Simulation summary

1. VNi4Pt4 [P1]: r2SCAN shortest Ni–Pt bond length 2.54 angstrom, shortest V–Pt bond length 2.58 angstrom
2. CeTb2N3 [P-3m1]: r2SCAN shortest Tb–N bond length 2.46 angstrom, shortest Ce–N bond length 2.50 angstrom
3. LaAuZnAl2 [I-4m2]: r2SCAN shortest Au–Al bond length 2.58 angstrom, shortest Zn–Al bond length 2.58 angstrom, shortest La–Al bond length 3.38 angstrom
4. Cs2Rb3AuP2 [P63/mmc]: r2SCAN+rVV10 shortest Au–P bond length 2.39 angstrom, shortest Rb–Au bond length 3.40 angstrom, shortest Rb–P bond length 3.43 angstrom, shortest Cs–P bond length 3.52 angstrom
5. BaCaIrGa [R3m]: r2SCAN+rVV10 shortest Ir–Ga bond length 2.49 angstrom, shortest Ca–Ga bond length 3.06 angstrom, shortest Ba–Ir bond length 3.33 angstrom
6. Rb2CeBr6 [P21/c]: r2SCAN+rVV10 shortest Ce–Br bond length 2.78 angstrom, shortest Rb–Br bond length 3.46 angstrom
7. LaCo2Zn [Pmma]: r2SCAN shortest Co–Co distance 2.41 angstrom, shortest Co–Zn bond length 2.56 angstrom, shortest La–Co bond length 2.86 angstrom
8. Y4AuAl12 [Im-3m]: r2SCAN shortest Au–Al bond length 2.61 angstrom, shortest Al–Al distance 2.77 angstrom, shortest Y–Al bond length 3.06 angstrom
9. Li2MnV(P2O7)2 [P1]: r2SCAN+U shortest P–O bond length 1.51 angstrom, shortest Mn–O bond length 1.90 angstrom, shortest Li–O bond length 1.95 angstrom, shortest V–O bond length 1.95 angstrom
10. MnRh5Ga4 [P4/mmm]: r2SCAN shortest Rh–Ga bond length 2.54 angstrom, shortest Mn–Rh bond length 2.66 angstrom
11. manganoquadratite (AgMnAsS3): r2SCAN shortest As–S bond length 2.25 angstrom, shortest Mn–S bond length 2.49 angstrom, shortest Ag–S bond length 2.60 angstrom
12. SrPd3S4 [Pm-3n]: r2SCAN shortest Pd–S bond length 2.38 angstrom, shortest Sr–S bond length 2.92 angstrom
13. C14H14O4 [P-1]: r2SCAN+rVV10 shortest H–O bond length 1.01 angstrom, shortest C–H bond length 1.08 angstrom, shortest C–O bond length 1.24 angstrom, shortest C–C distance 1.34 angstrom
14. LiLa3SnS7 [P63]: r2SCAN shortest Sn–S bond length 2.35 angstrom, shortest Li–S bond length 2.60 angstrom, shortest La–S bond length 2.85 angstrom
15. HgIn2ThBr6 [P1]: r2SCAN+rVV10 shortest Hg–In bond length 2.76 angstrom, shortest Th–Br bond length 2.80 angstrom
16. Ta3Ru [P4/mmm]: r2SCAN shortest Ta–Ru bond length 2.77 angstrom, shortest Ta–Ta distance 2.82 angstrom
17. Li2MnS2 [Ibam]: r2SCAN shortest Mn–S bond length 2.38 angstrom, shortest Li–S bond length 2.44 angstrom
18. La2Sc2Sb2P [I4/mmm]: r2SCAN+rVV10 shortest Sc–P bond length 2.41 angstrom, shortest La–P bond length 2.84 angstrom, shortest Sc–Sb bond length 3.22 angstrom
19. beta-cerium disulfide: r2SCAN shortest S–S distance 2.10 angstrom, shortest Ce–S bond length 2.89 angstrom
20. Ba8Zn2In3 [P2/m]: r2SCAN shortest Zn–Zn distance 2.50 angstrom, shortest In–In distance 3.02 angstrom, shortest Ba–In bond length 3.45 angstrom, shortest Ba–Zn bond length 3.51 angstrom
21. La4BiAs2P [P2/m]: r2SCAN+rVV10 shortest La–As bond length 3.05 angstrom, shortest La–P bond length 3.11 angstrom, shortest La–Bi bond length 3.20 angstrom
22. SrZnSbH [P4/nmm]: r2SCAN shortest Sr–H bond length 2.51 angstrom, shortest Zn–Sb bond length 2.74 angstrom
23. Mn3B4 [Immm]: r2SCAN shortest B–B distance 1.71 angstrom, shortest Mn–B bond length 2.16 angstrom
24. Ca2Zn3Ga4Sn [P-4m2]: r2SCAN shortest Zn–Ga bond length 2.44 angstrom, shortest Ga–Sn bond length 2.71 angstrom, shortest Ca–Zn bond length 3.20 angstrom